DFT results

[r2SCAN+rVV10] I4/mmm In(101) on R-3 NaBiO3(0001): minimum distance across the interface d_min = 2.11 Å, potential step due to the interface dipole = 0.09 eV
[r2SCAN+rVV10] Mg3Sb2 (0001) covered by HfC (100): minimum distance across the interface d_min = 2.13 Å, potential step due to the interface dipole = 1.46 eV
[r2SCAN+rVV10] Fm-3m Pd(111) on P21/m V2O5(001): minimum distance across the interface d_min = 2.10 Å, potential step due to the interface dipole = -1.91 eV
[r2SCAN+rVV10] cubic GaN (110) covered by Ni3P (110): minimum distance across the interface d_min = 1.97 Å, potential step due to the interface dipole = 0.15 eV